Task: estimate the HSE06 result for a random alloy of Ga1.25Al0.75O3 in C2/m.
Answer: calculated energy band gap 4.89 eV

Task: estimate the r²SCAN with HSE06 band edges result for Al on Hf's site in BaHfSi3O9 in P-6c2 (remark: further charges may be stable).
Answer: ZPL (e⁻ capture at q = 0) 4.65 eV, reorganisation energy λ for electron capture by a centre of charge 0 1.36 eV, average vibrational quantum for electron capture by a centre of charge 0 82 meV, HR factor S, lower limit (e⁻ capture, charge state 0) 16.5, classical barrier for electron capture by multiphonon emission at a center of charge 0 1.98 eV and emission peak energy for radiative electron capture in charge state 0 3.29 eV

Task: estimate the r²SCAN with HSE06 band edges result for N incorporated on the O sublattice (N_O) in Ca6SnO8 in Fm-3m, no. 225 (on the 24e position, fractional coordinates 0.22, 0, 0).
Answer: ZPL energy for hole capture by the -1 charge state 2.56 eV, structural relaxation energy after a defect of charge -1 captures a hole 0.97 eV, mean phonon energy of the q → q + 1 hole-capture transition with q = -1 54 meV, lower limit on the Huang–Rhys factor for hole capture by a center of charge -1 17.9, classical energy barrier for hole capture by multiphonon emission at charge -1 0.65 eV and photoluminescence peak energy for radiative recombination of a valence-band hole with the defect in charge state -1 1.59 eV

Q: What does r²SCAN+rVV10 give for the (001) surface plane of SnSO4 (stannous sulfate) in P-1, no. 2 (O-terminated, with Sn beneath, from the bulk band edges)?
A: The IP is 5.81 eV.

Task: estimate the r²SCAN+rVV10 result for AgNTe2(101) in Cmmm, no. 65 (terminated by 2 Te, with 2 Ag beneath and, on the other side, N-terminated, with 2 Te beneath).
Answer: average surface energy 0.16 J m⁻² and directionally averaged mean tensile surface stress f 0.2 N/m

Q: What does r²SCAN give for ZnH2Se2O8(010) in P21/c, no. 14 (terminated by O (out of 3 O), with Se, 2 O (out of 3 O), O and ZnH beneath)?
A: The surface energy σ is 0.33 J m⁻².

Q: What does HSE06 give for InTeS(001) in P21/c, no. 14 (InTeS-terminated, with InTeS beneath, from the bulk band edges)?
A: The conduction band minimum below the vacuum level is 4.99 eV.

Task: estimate the r²SCAN with HSE06 band edges result for a Ti vacancy (V_Ti) in Mg2Ti3O8 in P63mc, no. 186 (in the growth environment that most promotes this defect).
Answer: defect formation energy of the +2 charge state for EF at the valence band edge 3.38 eV, defect formation energy of the 0 charge state for EF at the valence band edge 5.28 eV, defect formation energy of the -1 charge state for EF at the valence band edge 7.10 eV, defect formation energy of the -3 charge state for EF at the valence band edge 11.31 eV and defect formation energy of the -4 charge state for EF at the valence band edge 13.44 eV